Calculated properties

SrPd3Sn [Imma, orthorhombic]; r²SCAN; interband part of Im ε(ω) at a photon energy of 0.5 eV 46; interband part of Im ε(ω) at a photon energy of 0.75 eV 34; interband part of Im ε(ω) at a photon energy of 1 eV 20; interband part of Im ε(ω) at a photon energy of 1.25 eV 17; interband part of Im ε(ω) at a photon energy of 1.5 eV 19; interband part of Im ε(ω) at a photon energy of 2 eV 15
RbHg3Br7 [C2/m, monoclinic]; r2SCAN+rVV10; intralayer electron effective mass 0.35 m_0; me* (DOS) 0.48 m_0; NC (300 K) 8.3e+18 cm⁻³; energy difference between the first and second conduction bands 1.11 eV; mh* 1.7 m_0; in-plane mh* 2.4 m_0
La6Sn2AsTe3 [C2/m, monoclinic]; r2SCAN+rVV10; tellurium 5s band centre (filled states only, Fermi level at zero) -11.79 eV; n(Te 5p) per atom summed over filled states 4.5; tellurium 5p band centre (filled states only, Fermi level at zero) -3.53 eV
CaP5 [P21/m, monoclinic]; r²SCAN; maximum ρλ over the transport axes 158 ×10⁻¹⁶ Ω m²
Sr2Pd9Al16 [Immm, orthorhombic]; r²SCAN; spectral width of the hyperbolic regime 0.00 eV; average interband ε₂ between 800 and 2500 nm 41
LaAuN [I4/mmm, tetragonal]; r2SCAN shifted to the HSE06 gap; calculated excess of the optical onset over the energy gap 0.24 eV; energy at which direct absorption first reaches 10 per micrometre 1.21 eV; 589 nm absorption coefficient due to k-conserving transitions 10 per μm; ideal solar cell efficiency for a 0.5 μm thick absorber with direct absorption only 9.2 %
Nb4Ni5Sn5 [I-4, tetragonal]; HSE; calculated energy gap 0.68 eV
Pd2CuAu [R3m, rhombohedral]; r²SCAN; n(Pd 4d) per atom summed over filled states 9.4; palladium 4d band centre (filled states only, Fermi level at zero) -2.37 eV; n(Cu 3d) per atom summed over filled states 9.8; copper 3d band centre (filled states only, Fermi level at zero) -2.04 eV; n(Au 5d) per atom summed over filled states 9.7; gold 5d band centre (filled states only, Fermi level at zero) -4.18 eV
Ag4Zn [C2/m, monoclinic]; r²SCAN; n(Ag 4d) per atom summed over filled states 9.9; silver 4d band centre (filled states only, Fermi level at zero) -4.94 eV; n(Zn 3d) per atom summed over filled states 10; zinc 3d band centre (filled states only, Fermi level at zero) -7.71 eV
SrZnOSe [Cmc21]; r²SCAN; second-order elastic constant C44 24.4 GPa; second-order elastic constant C55 20.4 GPa; second-order elastic constant C66 38.8 GPa
MgPdZn6 [C2/m]; r²SCAN; interband part of Im ε(ω) at a photon energy of 0.5 eV 64; interband part of Im ε(ω) at a photon energy of 0.75 eV 52; interband part of Im ε(ω) at a photon energy of 1 eV 50; interband part of Im ε(ω) at a photon energy of 1.25 eV 33; interband part of Im ε(ω) at a photon energy of 1.5 eV 27; interband part of Im ε(ω) at a photon energy of 2 eV 28
Rb2IF [P4/nmm, tetragonal]; r2SCAN+rVV10; energy above the convex hull 0.0 meV per atom; cohesive energy 3.32 eV per atom; volumetric mass density 3.80 g/cc; formation energy with SOC -2.308 eV per atom
LiCa2TcN4 [Pmn21, orthorhombic]; r²SCAN; average volume per atom 15.3 Å^3/atom
CuP4N7 [Pmn21]; r²SCAN; me* (DOS) 4.2 m_0; NC (300 K) 2.1e+20 cm⁻³; energy difference between the first and second conduction bands 0.00 eV; mh* 2.9 m_0; hole density-of-states effective mass 8.2 m_0; effective density of states in the valence band at 300 K 5.9e+20 cm⁻³
Ti5WIr4 [P4/mmm, tetragonal]; r²SCAN; electric field gradient Vzz at W 24.0 ×10²¹ V/m²; EFG asymmetry parameter η at the W site 0.00
La2NiInO6 [P21/c, monoclinic]; r2SCAN+U; dNN(Ni–O) 1.91 Å; dNN(In–O) 2.11 Å; dNN(La–O) 2.37 Å
Sr2CuO2F2 [I4/mmm]; r²SCAN; second-order elastic constant C11 183 GPa; second-order elastic constant C12 103 GPa; second-order elastic constant C13 50.6 GPa; second-order elastic constant C33 161 GPa; second-order elastic constant C44 42.5 GPa; second-order elastic constant C66 79.1 GPa
Zn3Sn [P-1, triclinic]; r²SCAN; mean Zn Bader volume 16.1 Å³; mean Sn Bader volume 25.0 Å³
Ag2Au6Ga [Immm, orthorhombic]; r²SCAN; 450 nm reflectance 58 %; 550 nm reflectance 70 %; 633 nm reflectance 74 %; 650 nm reflectance 75 %
NaYbP2S6 [P-1, triclinic]; r²SCAN; electric field gradient Vzz at Na 0.76 ×10²¹ V/m²; EFG asymmetry parameter η at the Na site 0.51; magnitude of CQ(Na) 1.91 MHz; highest Na NQR frequency 0.995 MHz
Nb2Pd8Pt [C2/m, monoclinic]; r²SCAN; second-order elastic constant C11 313 GPa; second-order elastic constant C12 179 GPa; second-order elastic constant C13 127 GPa; second-order elastic constant C22 281 GPa; second-order elastic constant C23 165 GPa; second-order elastic constant C33 322 GPa
TaB2 [I41/amd]; r²SCAN; ε′(633 nm) -26; absorptive part ε2 of the complex permittivity for 633 nm light 19
HfMoB2 [Amm2, orthorhombic]; r²SCAN; shear modulus of elasticity 200 GPa; elastic modulus 475 GPa; Poisson ratio (ν) 0.19; volumetric mass density 10.8 g/cc; bulk modulus (K) 256 GPa; universal elastic anisotropy index 0.09
Sc3MoC3 [Cmcm, orthorhombic]; r²SCAN; second-order elastic constant C44 76.0 GPa; second-order elastic constant C55 65.8 GPa; second-order elastic constant C66 107 GPa